DFT results

| formula | symmetry | system | functional | remark | result |
|---|---|---|---|---|---|
| BaSi₆N₈O | Imm2 | point defect V_Si× (next to 3 N and 1 O), 32-atom cell | GGA-PBEsol | - | total magnetic moment per cell 3.998 Bohr magnetons |
| cubic Ba₂YTaO₆ | - | point defect Sn_Ta, 1 in 4 | GGA-PBE | doubtful | total magnetic moment per cell 0.004 Bohr magnetons; maximum local spin moment 0.005 Bohr magnetons |
| KMgAs | P4/nmm | Al substituting for Mg, 1 in 8 | GGA-PBE | doubtful | total magnetic moment per cell 0.106 Bohr magnetons; maximum local spin moment 0.012 Bohr magnetons |
| GaAl3PAs3 | Pm | neutral Al-on-P antisite, 32-atom cell | r²SCAN | - | total magnetic moment per cell 2 Bohr magnetons; maximum local spin moment 0.199 Bohr magnetons |